crystal & symmetry & system & method & remark & result \\
\hline
Al2 C6 Hf1 Nb7 & P3m1, no. 156 & Hg-on-Al substitution (Hg_Al) (next to 6 Al and 6 Nb), doped with 12.5% mercury & DFT (r2SCAN) & - & lattice constant a 3.155 Å; lattice constant c 24.50 Å; mean distance from the doped site to its 12 nearest neighbours 3.049 Å; change in volume per atom 0.468 % \\
Ni7Ge & P-6m2 & - & SCAN+rVV10 & - & formation energy -0.11 eV/atom \\
Be1 Te3 Zn2(11-20) & P3m1, no. 156 & d_slab = 6.3 Å & hybrid DFT (HSE06) & - & surface energy 0.30 J/m2 \\
LiAlSe2 & I-42d & (110) surface, 4.1 Å film & LAK & doubtful: it includes the strain energy of another functional's geometry & surface energy 0.35 J/m2 \\
Fe1 La2 Li1 O6 & R-3, no. 148 & Ti-on-Fe substitution (Ti_Fe), 1/4 substitution & hybrid DFT (HSE06) & not the ground state; doubtful: it includes the strain energy of another functional's geometry & substitution energy -4.12 eV \\
Au1 Ga1 Ni2 & - & (100) slab, film thickness ~9 Å, plane indexed on the ordered lattice, Pt replacing the outermost Ni atoms & DFT (PBEsol) & - & calculated band gap 0.00 eV \\
Bi2 O5 Sn1 & Cmc21, no. 36 & - & DFT (r2SCAN) & doubtful & hole mass (harmonic mean over directions) 3.874 m_e \\
ordered BaW0.5Mo0.5O4 & I-4, no. 82 & Cl-on-O substitution (Cl_O) (next to 1 W), 1/16 substitution & hybrid DFT (HSE06) & - & calculated widest gap near the Fermi level 3.419 eV; calculated gap between filled and empty levels 1.528 eV; net spin moment of the cell 1 μB \\
Mg2CdS2Se & Cmc21 & (100) surface, 6.2 Å film & r2SCAN+D4 & doubtful: it includes the strain energy of another functional's geometry & surface energy 0.70 J/m2 \\
B2 IrAl & Pm-3m, no. 221 & Ni-on-Ir substitution (Ni_Ir), 1/16 substitution & SCAN & doubtful: it includes the strain energy of another functional's geometry & substitution energy 0.90 eV \\
Cu1 In2 & Fm-3m, no. 225 & - & hybrid DFT (HSE06) & - & volume 21.2 Å³/atom \\
Ruddlesden-Popper SrGd2Al2O7 & - & - & TM & - & largest spin moment on one atom 6.755 μB \\
Pt1 Rh1 Ru3 & P3m1, no. 156 & Ga-on-Pt substitution (Ga_Pt) (next to 6 Pt, 3 Rh and 3 Ru), doped with 25% gallium & DFT (PBEsol) & - & density of states within about 0.4 eV of the Fermi level 1.015 states/eV per atom \\
Co7 Mn3(101) & P4/mmm, no. 123 & d_slab = 7.2 Å & DFT (PBEsol) & not the ground state; doubtful & mean distance to the nearest neighbour 2.376 Å; distance between the film's outermost nuclei 6.628 Å; shortest distance between two atoms 2.321 Å \\
Ca2Ta2O7 (calcium pyrotantalate) & C2/m, no. 12 & (110) surface plane, d_slab = 16.3 Å & MS2 & - & ionization potential 6.62 eV \\
C1 Ni1 O5 & P1, no. 1 & 2D sheet, layer number N = 1 & hybrid DFT (HSE06) & doubtful: the run may have ended in a false, metastable or unconverged electronic or spin state & largest spin moment on one atom 1.592 μB; hole mass (harmonic mean over directions) 1.885 m_e \\